Task: estimate the r²SCAN+rVV10 result for ordered Ba0.8Sr0.2S (#71).
Answer: phonon free energy F_ph(50 K) 25 meV per atom, phonon free energy F_ph(100 K) 20 meV per atom, phonon free energy F_ph(200 K) -3 meV per atom, phonon free energy F_ph(298 K) -37 meV per atom, phonon free energy F_ph(600 K) -186 meV per atom and phonon free energy F_ph(1000 K) -443 meV per atom